Calculated properties

a tetragonal Mo$_{2}$TaTi(110) slab in #99 (8.9 Å film) was studied in r2SCAN, where its workfunction equals 4.57 eV.
an orthorhombic CuGeTa(001) slab in #62 (3.7 Å film) was studied in r2SCAN, where its workfunction equals 4.18 eV.
Within r2SCAN, the (110) surface of V5Mo4Rh in P4/mmm (4.3 Å film) is found to have a workfunction of 4.59 eV.
a tetragonal GaRuSr(101) slab in #129 (11.3 Å film) was studied in HSEsol, where its workfunction equals 3.83 eV.
a cubic AuCaLaPd(110) slab in #216 (12.7 Å film) was studied in r2SCAN, where its workfunction equals 2.71 eV.
Within vdW-DF-C09, a tetragonal Hf$_{5}$Sb$_{2}$Sn(101) slab in #140 (10.0 Å film) is found to have a workfunction of 3.72 eV.
Within HSE06, a triclinic Mo$_{13}$W$_{2}$(010) slab in #2 (12.8 Å film) (remark: doubtful: a label or description may not fit the structure that was computed) is found to have a workfunction of 4.10 eV.
Within GAM, a rhombohedral In$_{2}$SeTe(11-20) slab in #166 (6.4 Å film) is found to have a workfunction of 4.48 eV.